Simulation summary

optB88-vdW predicts that PdPtCu₂O₄ (P2/m, #10) (remark: doubtful: it includes the strain energy of another functional's geometry) has a heat of formation of -0.64 eV per atom.
rev-vdW-DF2 predicts that WTiS₂Se₂ (P3m1, #156) has a heat of formation of -0.89 eV per atom.